When an O atom (neighbours Zn at 1.81 Å (which has 3 O), Ga at 1.84 Å (4 O), In at 2.07 Å (4 O); 2.31 Å from the defect) at an O vacancy (charge +2; the missing O was bonded to 2 In and 2 Zn; nearest metals In at 2.4 Å, Zn at 2.4 Å, Zn at 2.5 Å, In at 2.7 Å and Ga at 3.4 Å) in reduced-density amorphous InGaZnO4 (ρ = 5.24 g cm⁻³) is calculated with LAK ΔSCF on r2SCAN geometries (remark: not checked against measurements; a learned potential made the glass; without the cell's charged background, about 0.2 eV higher per unit of positive charge), the XPS chemical shift ΔE_b of the O 1s level relative to its mean in the defect-free film is 0.94 eV.